low-cristobalite SiO2(101) carrying 4.9 single (Q³) SiOH groups per 100 Å², reaction O-SnBr3* + H2O → O-SnBr2(OH)* + HBr (co-reactant's ligand exchange; following O-H* + SnBr4 → O-SnBr3* + HBr; the grafted Sn is bonded to one O of the surface), slab area 1.63 nm² per cell by HSE06-D3(BJ)//r2SCAN+rVV10 -> slab LUMO energy relative to vacuum after the reaction step (any gaseous product removed) -3.45 eV
slab of Ge(111) whose top-layer atoms are each capped with one H, etch step (*Ge)GeH2(OH) + H2O(g) → *GeH + GeH2(OH)2(g) (H2O breaking the last Ge-Ge back bond), supercell cross-section 1.25 nm² by r2SCAN+rVV10 (remark: its k-points omit Γ, so the gap may be too wide) -> lowest unoccupied energy level of the slab relative to vacuum after the reaction step and removal of any gaseous product -3.20 eV